| Formula | Symmetry | System | Theory | Remark | Result |
|---|---|---|---|---|---|
| PtNi3GeSi3 | Pm | - | DFT-PBE | - | shortest distance from Si to its first shell of neighbours 2.272 Å; longest distance from Si to its first shell of neighbours 2.733 Å |
| HfWTi2Si4 | Pm | - | DFT-PBEsol | - | shortest distance from Si to its first shell of neighbours 2.395 Å; longest distance from Si to its first shell of neighbours 2.811 Å |
| Si5GeN8 | Pm, no. 6 | - | DFT-PBE | - | shortest distance from Si to its first shell of neighbours 1.725 Å; longest distance from Si to its first shell of neighbours 1.767 Å |
| GeSi3O8 | C2, no. 5 | - | DFT-PBE | - | shortest distance from Si to its first shell of neighbours 1.635 Å; longest distance from Si to its first shell of neighbours 1.648 Å |
| Ge2SiN4 | P2_1/m, no. 11 | - | DFT-PBEsol | - | shortest distance from Si to its first shell of neighbours 1.734 Å; longest distance from Si to its first shell of neighbours 1.769 Å |
| Ge15Si | Pm | - | DFT-PBEsol | - | shortest distance from Si to its first shell of neighbours 2.417 Å; longest distance from Si to its first shell of neighbours 2.432 Å |
| IrPt3Ni4Si8 | Pm, no. 6 | - | DFT-PBEsol | - | shortest distance from Si to its first shell of neighbours 2.256 Å; longest distance from Si to its first shell of neighbours 2.857 Å |
| HT-clinoenstatite magnesium metasilicate | - | - | DFT-PBE | - | shortest distance from Si to its first shell of neighbours 1.615 Å; longest distance from Si to its first shell of neighbours 1.691 Å |
| HfPt3Si4 | Pm, no. 6 | - | DFT-r2SCAN | - | shortest distance from Si to its first shell of neighbours 2.416 Å; longest distance from Si to its first shell of neighbours 2.853 Å |
| YScSi2O7 | C2 | - | DFT-PBE | - | shortest distance from Si to its first shell of neighbours 1.638 Å; longest distance from Si to its first shell of neighbours 1.650 Å |
| thortveitite-type YPS | - | - | DFT-PBE | - | shortest distance from Si to its first shell of neighbours 1.639 Å; longest distance from Si to its first shell of neighbours 1.648 Å |
| TiPtPd2Si4 | Pm, no. 6 | - | DFT-PBE | - | shortest distance from Si to its first shell of neighbours 2.474 Å; longest distance from Si to its first shell of neighbours 2.729 Å |
| ZrTiSi4 | C2/m, no. 12 | - | DFT-PBEsol | - | shortest distance from Si to its first shell of neighbours 2.351 Å; longest distance from Si to its first shell of neighbours 2.874 Å |
| HfSi2O6 | C2, no. 5 | - | DFT-PBE | - | shortest distance from Si to its first shell of neighbours 1.628 Å; longest distance from Si to its first shell of neighbours 1.640 Å |
| SiGe5N8 | Cc, no. 9 | - | DFT-PBEsol | - | shortest distance from Si to its first shell of neighbours 1.738 Å; longest distance from Si to its first shell of neighbours 1.751 Å |
| Si5C4Ge | Cm | - | DFT-PBEsol | - | shortest distance from Si to its first shell of neighbours 1.886 Å; longest distance from Si to its first shell of neighbours 1.960 Å |
| PbSi3C2Ge2 | Pm, no. 6 | - | DFT-PBE | - | shortest distance from Si to its first shell of neighbours 1.846 Å; longest distance from Si to its first shell of neighbours 3.211 Å |
| ZrHfGe2Si2 | C2, no. 5 | - | DFT-PBEsol | - | shortest distance from Si to its first shell of neighbours 2.646 Å; longest distance from Si to its first shell of neighbours 3.407 Å |
| SnGe2SiO8 | P2/m, no. 10 | - | DFT-PBEsol | - | shortest distance from Si to its first shell of neighbours 1.783 Å; longest distance from Si to its first shell of neighbours 1.853 Å |
| GeSiO4 | C2 | - | DFT (LDA) | - | shortest distance from Si to its first shell of neighbours 1.604 Å; longest distance from Si to its first shell of neighbours 1.627 Å |
| Ti2SiGe | C2/m, no. 12 | - | DFT-r2SCAN | - | shortest distance from Si to its first shell of neighbours 2.623 Å; longest distance from Si to its first shell of neighbours 2.909 Å |
| Ge2SiC | Cm, no. 8 | - | DFT-r2SCAN | - | shortest distance from Si to its first shell of neighbours 1.929 Å; longest distance from Si to its first shell of neighbours 2.418 Å |
| ThTc2Si2 | I4/mmm, no. 139 | - | DFT-r2SCAN | doubtful: the k-mesh, or the interpolation on it, may be too coarse | shortest distance from Si to its first shell of neighbours 2.419 Å; longest distance from Si to its first shell of neighbours 2.600 Å |
| HfTiIr2Si4 | Pm, no. 6 | - | DFT-PBEsol | - | shortest distance from Si to its first shell of neighbours 2.390 Å; longest distance from Si to its first shell of neighbours 2.787 Å |
| Pt8GeSi3 | P2/m | - | DFT-PBEsol | - | shortest distance from Si to its first shell of neighbours 2.435 Å; longest distance from Si to its first shell of neighbours 2.479 Å |
| CeYCo4Si4 | C2/m, no. 12 | - | DFT (LDA) | - | shortest distance from Si to its first shell of neighbours 2.232 Å; longest distance from Si to its first shell of neighbours 2.492 Å |
| SnSiO4 | P21 | at 7.5 GPa | DFT-PBEsol | doubtful | shortest distance from Si to its first shell of neighbours 1.656 Å |
| MgZnSi2O6 | Cm | - | DFT-PBEsol | - | shortest distance from Si to its first shell of neighbours 1.602 Å; longest distance from Si to its first shell of neighbours 1.702 Å |
| ScInSi2O7 | C2, no. 5 | - | DFT-PBEsol | - | shortest distance from Si to its first shell of neighbours 1.621 Å; longest distance from Si to its first shell of neighbours 1.647 Å |
| WMoSi4 | P2 | - | DFT-PBEsol | - | shortest distance from Si to its first shell of neighbours 2.550 Å; longest distance from Si to its first shell of neighbours 2.672 Å |
| SnSi5Ge6 | Pm, no. 6 | - | DFT-r2SCAN | - | shortest distance from Si to its first shell of neighbours 2.362 Å; longest distance from Si to its first shell of neighbours 2.452 Å |
| Pt4SiGe3 | Pm, no. 6 | - | DFT-PBEsol | - | shortest distance from Si to its first shell of neighbours 2.401 Å; longest distance from Si to its first shell of neighbours 2.619 Å |